Computed values

uncovered (111) face of platinum, surface Pt atom (bonded to 9 Pt, and to Si of the adsorbate; 0.2 Å above the adsorbate-free surface's top heavy atom) beside reacted SiMe3(NHSiMe3) (split into C5H16NSi2 (on Pt) and CH3 (on Pt)), surface coverage 0.94 nm⁻² by RPBE ΔSCF on r2SCAN+rVV10 geometries (remark: its lab check passed, but had no case like this; other products may be lower) => Pt 4f7/2 binding energy (referenced to the Fermi level, calibrated to one measured line) 71.41 eV, Pt 4f7/2 BE shift from the substrate signal 0.35 eV